| compound | system | theory | remark | result |
|---|---|---|---|---|
| bare W(100) | one impact of a neutral 25 eV He atom, incident along the normal, on a line that passes 1.18 Å from W at the top and 1.79 Å from W at the top, slab at 0 K, depths below the host's highest atom, negative above it | r2SCAN molecular dynamics | one trajectory, not a mean | kinetic energy of the projectile (at 0.4 fs) 24.95 eV; kinetic energy of the projectile (at 2.3 fs) 24.82 eV; kinetic energy of the projectile (at 4.1 fs) 24.49 eV; kinetic energy of the projectile (at 6 fs) 23.53 eV; kinetic energy of the projectile (at 8 fs) 19.37 eV; kinetic energy of the projectile (at 10.3 fs) 16.76 eV |
| initially bare TiN(100), after 11.2 exchanges per nm² of N for 2 O | one impact of a neutral 25 eV Ar atom, incident along the surface normal, path 1.72 Å from O at 0.4 Å above the top and 1.61 Å from O at 0.2 Å above the top, substrate at 0 K, depths relative to the highest host atom, positive downward | r2SCAN molecular dynamics | one trajectory, not a mean | kinetic energy of the projectile (at 1.2 fs) 25.03 eV; kinetic energy of the projectile (at 7.1 fs) 24.97 eV; kinetic energy of the projectile (at 13 fs) 24.36 eV; kinetic energy of the projectile (at 19 fs) 21.80 eV; kinetic energy of the projectile (at 26.6 fs) 12.04 eV; kinetic energy of the projectile (at 29.4 fs) 6.94 eV |
| bare α-Al2O3(0001) | one impact of a neutral 25 eV Ar atom, incident along the normal, on a line that passes 0.74 Å from O 0.1 Å below the top and 1.36 Å from Al at the top, slab at 0 K, at the moment of the greatest force on the projectile | r2SCAN molecular dynamics | the total energy wasn't well conserved; one trajectory, not a mean | kinetic energy of the projectile 10.05 eV |
| NH2- and NH-terminated a-Si3N4 (rearranged structure) | one impact of a neutral 25 eV H atom, normal incidence, aimed 0.1 Å from the highest Si atom, on a line passing 0.60 Å from H 0.7 Å above the top and 0.66 Å from N at the top, slab at 0 K, depth measured below the host's highest atom, negative above it | r2SCAN molecular dynamics | one trajectory, not a mean; a learned potential made the glass | kinetic energy of the projectile (at 0.1 fs) 25.01 eV; kinetic energy of the projectile (at 1 fs) 25.01 eV; kinetic energy of the projectile (at 2 fs) 24.94 eV; kinetic energy of the projectile (at 2.9 fs) 24.32 eV; kinetic energy of the projectile (at 3.8 fs) 21.41 eV; kinetic energy of the projectile (at 4.8 fs) 18.95 eV |
| H-Si(100)(2×1) with one Si-H bond on each dimer atom | one impact of a neutral 25 eV Kr atom, straight down the normal, aimed 1.92 Å off the Si atom sitting 1.2 Å below the top and 0.14 Å off the Si atom sitting 2.5 Å below the top, slab at 0 K, depth measured downward from the host's highest atom, negative above | r2SCAN molecular dynamics | one trajectory, not a mean | kinetic energy of the projectile (at 1.3 fs) 25.02 eV; kinetic energy of the projectile (at 9.8 fs) 24.96 eV; kinetic energy of the projectile (at 18.4 fs) 24.77 eV; kinetic energy of the projectile (at 27.1 fs) 24.16 eV; kinetic energy of the projectile (at 35.9 fs) 22.17 eV; kinetic energy of the projectile (at 45.4 fs) 17.01 eV |
| α-cristobalite SiO2(101) surface with 4.9 F atoms per nm² | one impact of a neutral 50 eV Ar atom, normal impact, in-plane distance from the aim point 0.67 Å for F (height 0.9 Å) and 1.21 Å for Si (depth 0.6 Å), sample at 0 K, depths referenced to the topmost host atom, negative outward | r2SCAN molecular dynamics | one trajectory, not a mean | kinetic energy of the projectile (at 26.6 fs) 19.08 eV; kinetic energy of the projectile (at 33.4 fs) 15.89 eV; kinetic energy of the projectile (at 66.1 fs) 1.40 eV; kinetic energy of the projectile (at 112.8 fs) 2.19 eV; kinetic energy of the projectile (at 132.6 fs) 2.70 eV; kinetic energy of the projectile (at 169.2 fs) 2.76 eV |